Calculated properties

| crystal | space group | method | bulk modulus [GPa] |
|---|---|---|---|
| FeNi5Al2 | Cmmm | r2SCAN | 193 |